DFT results

## substitutional Cr on the W site in freestanding 2H-WS2 monolayer
r²SCAN+rVV10 results
remark: not checked against measurements
E_f (q = 0) relative to bcc Cr and bcc W: 0.88 eV

## Ta on W's site beside O on Se's site in free-standing monolayer 2H-WSe2
rev-vdW-DF2 results
remark: a lower bound, as the guest's own compounds aren't counted; not checked against measurements
formation energy E_f (q = 0, W-rich, μ_Ta from bcc Ta, μ_O from O2 gas): -3.41 eV
formation energy E_f (q = 0, Se-rich, μ_Ta from bcc Ta, μ_O from O2 gas): -4.15 eV

## an adatom of Ti on free-standing monolayer 2H-MoSe2
HSE results
remark: not checked against measurements
ΔH_f for q = 0 with hcp Ti as the reservoir: 1.92 eV

## substitutional Ag on the Mo site in freestanding 2H-MoS2 monolayer
rev-vdW-DF2 results
remark: not checked against measurements
formation energy in the neutral charge state with chemical potentials from fcc Ag and bcc Mo: 6.77 eV